At the r²SCAN+rVV10 level, CrHg11Mg4S16 [I-42m, No. 121] shows a density of 6.11 g/cm³, an energy above competing phases of 96 meV/atom and a cohesive energy of 2.71 eV/atom.

According to r²SCAN+rVV10, Y4SiC2 [Cmcm, No. 63] has a formation energy of -0.57 eV/atom.

According to r2SCAN, AlB2-type ZrB2 has a computed band gap of 0.00 eV.

At the r2SCAN level, Zr3S4 [Cmmm, No. 65] shows a volume of 19.7 Å³/atom.

At the r2SCAN level, IrNi3Sc2Si4 [P4mm, No. 99] shows a formation energy of -0.83 eV/atom.

According to a learned potential, on slabs that it relaxed and DFT didn't, TlCu2O2 [Imma] has a mean surface energy of the equilibrium shape, from slabs that a learned potential relaxed and DFT didn't of 0.754 J/m², a share of the equilibrium shape on its main form of face, from slabs that a learned potential relaxed and DFT didn't of 27 %, a flatness of the equilibrium shape, from slabs that a learned potential relaxed and DFT didn't of 1.02, an elongation of the equilibrium shape, from slabs that a learned potential relaxed and DFT didn't of 1.05 and a sphericity of the equilibrium shape, from slabs that a learned potential relaxed and DFT didn't of 0.94.

At the r²SCAN+rVV10 level, Al2GeSe [P-4m2, No. 115] shows a volume of 23.5 Å³/atom.

According to r2SCAN, the (10-10) facet of Zr2Ge [P-62m, No. 189] has a work function of 3.65 eV.

According to r2SCAN, Sr2SiTe2Se2 [P2_1/m, No. 11] has a density of 4.72 g/cm³, an energy above competing phases of 2 meV/atom and a cohesive energy of 3.96 eV/atom.

According to r²SCAN+rVV10, BiSc2Se [P6_3/mmc, No. 194] has a volume of 23.3 Å³/atom.

According to HSE06+D3, CrW7S16 [P-6m2] has a volume of 16.7 Å³/atom.

At the HSE06 level, ZnCdMg2S4 [I-42m, No. 121] shows a computed least direct gap of 3.44 eV, a density of 3.25 g/cm³ and an energy above competing phases of 16 meV/atom.